{"compound": "tetragonal diiron boride", "space_group": "No. 140", "system": "(1 0 1) facet, film thickness 4.8 Å", "expt.": "Fe2B (I4/mcm): work function 3.3 eV", "method": "DFT-PBEsol", "work function Φ [eV]": 4.4}
{"compound": "TiAgCuAl9", "space_group": "No. 99", "method": "PBEsol+DMFT", "long-time d-shell moment in the paramagnet (maximum over sites) [μ_B]": 0.140, "instantaneous d-shell moment (maximum over sites) [μ_B]": 1.675}
{"compound": "Ca2PtAu", "space_group": "P4/mmm", "system": "Cu substituting for Au, 1 in 8", "method": "DFT-r2SCAN", "lattice parameter a [Å]": 3.540, "unit cell dimension c [Å]": 7.038, "average distance from the dopant site to its 8 nearest neighbors [Å]": 3.105, "change in average atomic volume [%]": -0.343}
{"compound": "Cu2HfSe3", "space_group": "No. 11", "system": "V_{Se}^0 (next to 3 Cu and 1 Hf), 24-atom supercell, elemental reference states", "method": "HSE06+D3(BJ)", "remark": "doubtful: it includes the strain energy of another functional's geometry", "E_form [eV]": 3.8}